With r2SCAN+rVV10, we obtain for the ligand transfer F* + CCl4 → Cl* + CFCl3, which hands Cl to a top Zr atom (originally bonded to 6 F) on β-ZrF4 (100) surface (periodic surface cell, 1.54 nm² in area) a length of the newly formed Cl-Zr bond in the product of 2.32 angstrom.